DFT results

Compound  Space group  Case  Theory  Remark  Result
Al₃Ga₂Zn₂  #2  neutral Al vacancy (next to 6 Al, 3 Ga and 3 Zn), 28-atom cell, from the pure elements  LDA  doubtful: it includes the strain energy of another functional's geometry  formation energy 0.43 eV
Pt₃Co  #47  (110) face, 6.6 Å film  r2SCAN  -  surface energy 1.71 J/m2
disilicon carbide  #10  (010) face, 7.7 Å film  BLYP  -  work function 4.08 eV
SnZrO₄  #119  (100) face, 4.0 Å film  HSE06  -  ionization energy 8.76 eV
Ni₃Pt₂Fe₂  #139  Pb replacing Pt, 1 in 10  r2SCAN  -  lattice constant a 2.668 Å; lattice constant c 25.07 Å; mean distance from the doped site to its 12 nearest neighbours 2.753 Å; change in volume per atom 1.772 %
Al₂Lu₆N  #225  -  N12  -  formation energy -0.52 eV/atom
In₄ZnCdO₈  #160  neutral In vacancy (4-fold site), 28-atom cell  r2SCAN  -  net spin moment of the cell 3 μB; largest spin moment on one atom 0.647 μB
Pt₂SnTiSe₈  #8  2D sheet, 3 layers  rVV10  doubtful: the reference from which the result counts may be unsound  ionization energy 5.42 eV
ZrP₂O₆F₂  #147  neutral F vacancy, 33-atom cell  rev-vdW-DF2  -  largest spin moment on one atom 0.268 μB
Ru₂Mo  -  thin film exposing the (0001) face, about 13 Å thick, with Ni for the outermost Ru  HSE06  -  density of states within about 0.2 eV of the Fermi level 0.586 states/eV per atom
ordered Hf₀.₃₇₅Ti₀.₆₂₅Si  #6  neutral antisite Ti on the Hf sublattice (site 1 of 3), 32-atom cell, from the pure elements  PET-OMat-S (machine-learned potential)  -  formation energy 0.11 eV
TaNb3Mo  P-1  V substituting for Ta, 1 in 6  r2SCAN  -  substitution energy 0.27 eV
Mo₄ZrY  #216  neutral Mo vacancy, 24-atom cell  r2SCAN  -  density of states within about 0.4 eV of the Fermi level 0.957 states/eV per atom
β-tellurium trioxide  -  Y replacing Te, 1 in 8  mBJ  -  net spin moment of the cell 3 μB; largest spin moment on one atom 0.410 μB
Al₃Ca₂Si₄  #4  neutral Al vacancy (7-fold site), 36-atom cell  r2SCAN+D4  -  density of states within about 0.4 eV of the Fermi level 0.315 states/eV per atom
Mn2Fe5Al  I4/mmm  (100) surface, 5.8 Å film  MACE-MPA-0 (machine-learned potential)  -  surface energy 2.35 J/m2